Simulation summary

BaSrPdAg [Amm2]; DFT-PBEsol; bulk modulus B 33 GPa
SrAg2SiTe4 [I222]; PET-OMat-S (machine-learned potential); bulk modulus B 25 GPa